Calculated properties

Formula & System & Method & Remark & Result \\
\hline
a-InGaZnO$_4$ & O atom (bonded to 2 In and 1 Ga; 2.61 Å from the defect) at interstitial H (charge -1; as H on metal; nearest metals Ga at 1.6 Å, In at 2.1 Å, In at 2.7 Å, Zn at 3.3 Å and In at 3.4 Å) & r²SCAN & such values missed their lab check; a learned potential made the glass; usually not the lowest form at this charge & oxygen-17 quadrupolar coupling C_Q 4.11 MHz; η (EFG) 0.54 \\
amorphous In-Ga-Zn oxide (In:Ga:Zn = 4:1:1) & O atom (bonded to 2 In, 1 Ga and 1 Zn at 1.87 to 2.25 Å), defect-free, quenched sample 1 & r²SCAN with semicore states & such values missed their lab check; a learned potential made the glass & oxygen-17 quadrupolar coupling C_Q -1.59 MHz \\
non-crystalline In–Ga–Zn oxide with [In]:[Ga]:[Zn] = 1:1:2 & O atom (bonded to 1 Ga and 2 Zn; 2.15 Å from the defect) at interstitial H (charge -1; as a hydroxyl; nearest metals Zn at 2.3 Å, Zn at 2.4 Å, In at 2.5 Å, Zn at 2.8 Å and Zn at 3.1 Å) & LAK on r²SCAN geometries & such values missed their lab check; a learned potential made the glass; metals trap two of the electrons, and in HSE06 such forms are almost never as stable as charge +1 & oxygen-17 quadrupolar coupling C_Q 3.58 MHz \\